First-principles data

[r2SCAN meta-GGA] tetragonal NaCu4Cd2ZnGa4(201) slab [P4/mbm, #127]: γ_surf = 0.8 J/m²
[DFT (PBEsol)] Pt3Sn [P-6m2], (0001) surface: γ_surf = 1.2 J/m²
[r2SCAN meta-GGA] rhombohedral Ti3Os5Ge2(11-23) slab [R-3m, #166] (remark: may be polar): γ_surf = 2.9 J/m²
[r2SCAN meta-GGA] LiCa3SbO6 [R-3c], (21-31) surface (remark: perhaps lowered by a distortion): γ_surf = 1.3 J/m²
[r2SCAN+rVV10] orthorhombic Cs2WO3(001) slab [Immm, #71]: γ_surf = 0.2 J/m²
[r2SCAN+rVV10] tetragonal ordered ZnSe0.5S0.5(110) slab [P-4m2, #115]: γ_surf = 0.8 J/m²
[r2SCAN+rVV10] OsIr2 [P3112], (10-10) surface: γ_surf = 3.8 J/m²
[r2SCAN meta-GGA] tetragonal Ta4FeSi(100) slab [P4/mcc, #124]: γ_surf = 2.9 J/m²
[r2SCAN meta-GGA] monoclinic Sr2ZnO3(10-1) slab [C2/c, #15]: γ_surf = 0.7 J/m²
[r2SCAN meta-GGA] Y7Rh2Te2 [Imm2], (013) surface: γ_surf = 0.9 J/m²
[r2SCAN+rVV10] Ba2Ga6Sn9Sb2 [F-43m], (210) surface (remark: perhaps lowered by a distortion): γ_surf = 0.7 J/m²
[r2SCAN meta-GGA] orthorhombic Pt5Zn3(221) slab [Cmmm, #65]: γ_surf = 1.5 J/m²